According to ωB97X-D3(BJ), gaseous FeF(CO)2⁺ (quintet, cation of: dicarbonylfluoroiron) has a Fe–F distance of 1.726 Å, a Fe–C interatomic distance (central atom to ligand) of 2.142 Å, a C–Fe–C angle of 129 deg, a smallest angle subtended at iron by its carbon and fluorine neighbours of 115 deg and a θ$_{max}$(C–Fe–F) of 116 deg.
At the ωB97X-D3(BJ) level, gaseous FeF2(CO)2⁺ (sextet, cation of: dicarbonyldifluoroiron) (remark: a ground state's spin is unsure) shows a Fe–F interatomic distance (central atom to ligand) of 1.723 Å, a Fe–C interatomic distance (central atom to ligand) of 2.235 Å, a C–Fe–C angle of 110 deg, a θ_C-Fe-F of 105 deg and a F–Fe–F angle of 126 deg.